With DFT (r2SCAN), we obtain for a Ga atom (bonded to 4 O; 2.80 Å from the defect) at interstitial H (charge +1; as a hydroxyl; nearest metals Ga at 2.4 Å, In at 2.6 Å, Ga at 2.8 Å, Ga at 2.9 Å and Zn at 3.0 Å) in amorphous-phase InGaZnO4 (remark: such values missed their lab check; a learned potential made the glass; includes a lasting rearrangement of the glass) a quadrupole coupling C_Q of ⁷¹Ga of 22.1 MHz and a field-gradient asymmetry η of 0.28.